Computed values

Formula & Space group & Theory & Result \\
\hline
YNbCo & P4/nmm & r2SCAN & cell volume per atom 19 A^3/atom \\
Ga$_{3}$O$_{6}$Y & P2$_{1}$/c & r2SCAN & computed minimum direct band gap 3.38 eV \\